DFT results

DFT (PBE) run on BeSe (P63mc), neutral Se vacancy, under -3% of biaxial strain in the (0001) plane, 36-atom cell, Se-rich (remark: doubtful: it includes the strain energy of another functional's geometry) finished: defect formation enthalpy ΔHf = 4.12 eV
r²SCAN+rVV10 run on arsenopyrite (FeAsS), (0 1 0) surface plane, t_film = 5.6 Å (remark: doubtful: it includes the strain energy of another functional's geometry) finished: surface formation energy = 1.53 J/m^2
r2SCAN meta-GGA run on Cd3ZnS2Te2 (Cmm2), Cu substituting for Zn, 1 in 4 finished: substitution energy E_sub = 1.59 eV
DFT-LDA run on Na3AsSe4 (P-421c), (100) surface, 18.6 Å film (remark: doubtful: it includes the strain energy of another functional's geometry) finished: surface formation energy = 0.39 J/m^2
r²SCAN+D3(BJ) run on Hf3ZrS5Se3 (Pm), isolated sheet, 2-layer stack finished: ionisation energy = 6.22 eV
DFT (PBE) run on TiMo (1 0 0) surface (Cmmm), t_film = 11.1 Å (remark: doubtful) finished: N(EF) = 1.324 states/eV per atom
PET-MAD-S 1.6+D3(BJ) (machine-learned potential) run on In2SeS (P3m1) finished: mean atomic volume = 27.7 Å^3/atom
RPBE+D3 run on In2GaSb3 (11-20) surface (P3m1), t_film = 9.0 Å (remark: doubtful: it includes the strain energy of another functional's geometry) finished: surface formation energy = 0.50 J/m^2
RPBE run on WCo (11-20) surface (P-6m2), t_film = 8.1 Å finished: WF = 4.03 eV
r2SCAN meta-GGA run on NbPS (0 0 1) surface (Immm), t_film = 6.0 Å finished: near-Fermi-level density of states (DOS, window half-width ≈ 0.2 eV) = 0.407 states/eV per atom
BLYP run on double perovskite MgLa2TiO6 (0 1 0) surface, t_film = 11.1 Å finished: CBM depth below vacuum = 2.69 eV
PET-OMat-S (machine-learned potential) run on FePt2Ni (1 1 0) surface (P4/mmm), t_film = 3.8 Å finished: surface formation energy = 2.10 J/m^2